Calculated properties

- bare Ru(0001) as against amorphous HfO2 with 6.7 × 10¹⁴ OH/cm², initial uptake of tetrakis(dimethylamido)hafnium after the inhibitor (dimethylamino)trimethylsilane (100 Pa; a layer with a one-molecule gap in each cell wherever it stays), precursor pressure of 10 Pa: transition-state theory on r²SCAN+rVV10 (no better than guessing on published processes) (remark: this method missed its lab check on sticking probabilities; first steps on ideal surfaces, not a film's selectivity; one patch of a glass that a learned potential made; this approach missed its lab check on selectivity; uptake on HfO2 is rough; uptake on Ru(0001) may be too high) log10(R_Ru(0001)/R_HfO2) for uptake at 150 °C 0.0, log10(R_Ru(0001)/R_HfO2) for uptake at 250 °C 0.0